DFT results

Crystal; Symmetry; Theory; CIELAB lightness; CIE 1976 a* coordinate; CIELAB b*; C*
Y4AuCSb; Cmcm; r2SCAN; 70; -3; 1; 3
rhombohedral In2Nb3S6; R32; r2SCAN+rVV10; 67; 0.00; -7; 7
Fe5Zn3; Cmmm; r2SCAN; 82; -1; 7; 7
hexagonal Y3PtZn3Si2; P-62m; r2SCAN; 74; 3; 1; 3
tetragonal Sc2TiZnO; P4/mmm; r2SCAN; 78; 2; 4; 4
monoclinic Sn4TeSe3; Pm; r2SCAN+rVV10; 84; -1; 2; 2
rhombohedral LaRh2Pt; R-3m; r2SCAN; 82; 1; 3; 3
tetragonal ZrPd4Zn2Ga; P4/mmm; r2SCAN; 72; -3; -4; 5
hexagonal Ta2Zn3Al; P6_3/mmc; r2SCAN; 76; -2; 0.00; 2
tetragonal Pt; I4/mmm; r2SCAN; 89; -1; 4; 4
MnCoB2; Pmc21; r2SCAN; 80; 0.00; 7; 7
orthorhombic HfCu3; Pmmn; r2SCAN; 76; 2; 2; 3
tetragonal Mg4Au5Ge; P4/mmm; r2SCAN; 92; 0.00; 0.00; 0.00
cubic Ta2Rh6B; Fm-3m; r2SCAN; 80; -3; -4; 5
YPd2Zn5; Immm; r2SCAN; 89; 0.00; 14; 14
VNiRh6; I4/mmm; r2SCAN; 90; 0.00; 0.00; 0.00
CoPd2Se4; Imma; r2SCAN; 77; -1; 3; 3
Ni20Zn3P6; Fm-3m; r2SCAN; 77; 1; 5; 5
tetragonal Hf2WPd; P4/mmm; r2SCAN; 78; -2; 0.00; 2
tetragonal Ir3InAl2; P4/mmm; r2SCAN; 73; 0.00; 3; 3
monoclinic Sc3Bi2Te; C2/m; r2SCAN+rVV10; 70; 0.00; -2; 2
hexagonal Ta2MnFe3; P6_3/mmc; r2SCAN; 82; -1; 3; 4
orthorhombic Y2ScIn; Imm2; r2SCAN; 78; -4; 4; 6
cubic Np2N3; Ia-3; r2SCAN; 59; 4; -3; 4
tetragonal Ag2AuSiTe4; I-42m; r2SCAN+rVV10; 60; 4; -1; 4
monoclinic RaAs3; C2/m; r2SCAN+rVV10; 68; -2; 2; 3
tetragonal Zr3Mn2Al; P4/mmm; r2SCAN; 81; -1; 8; 8
monoclinic Th2CoNi; P2_1/m; r2SCAN; 82; 0.00; 2; 2
RhPt7B3; Cm; r2SCAN; 80; 1; 3; 4
monoclinic InSn2GeTe4; P2/m; r2SCAN+rVV10; 87; 2; 0.00; 2
hexagonal V2P; P-62m; r2SCAN; 81; 3; 1; 3
tetragonal Zr4MnIr3; I4/mmm; r2SCAN; 78; 1; 10; 10